cubic HfNi₄Ir in F4̄3m | r2SCAN | imaginary part of the dielectric constant due to interband transitions at 0.5 eV: 103 | imaginary part of the dielectric constant due to interband transitions at 0.75 eV: 104 | imaginary part of the dielectric constant due to interband transitions at 1 eV: 61 | imaginary part of the dielectric constant due to interband transitions at 1.25 eV: 44 | imaginary part of the dielectric constant due to interband transitions at 1.5 eV: 34 | imaginary part of the dielectric constant due to interband transitions at 2 eV: 23